Simulation summary

Calculations on Ga on Al's site next to Ti on Al's site in wurtzite AlN [P63mc] (charge 0, spin 1/2, about C1 symmetry, nucleus: Al with 4 N at 1.86 to 1.90 Å, 3.17 Å from the atom with the most spin) with HSE06 (remark: the isotropic part lacks core polarization) yield a principal ²⁷Al hyperfine value (smallest in size) of 13.4 MHz, a principal ²⁷Al hyperfine value (middle in size) of 14.0 MHz and a principal ²⁷Al hyperfine value (largest in size) of 17.2 MHz.
With HSE06, we obtain for chromium replacing aluminum (Cr_Al) in α-aluminum(III) oxide [No. 167] (charge +2, spin 1/2, about C1 symmetry, nucleus: Al with 6 O at 1.84 to 1.95 Å, 3.3 Å from the atom with the most spin) (remark: the isotropic part lacks core polarization) a principal ²⁷Al hyperfine value (smallest in size) of 6.58 MHz, a principal ²⁷Al hyperfine value (middle in size) of 6.80 MHz and a principal ²⁷Al hyperfine value (largest in size) of 10.4 MHz.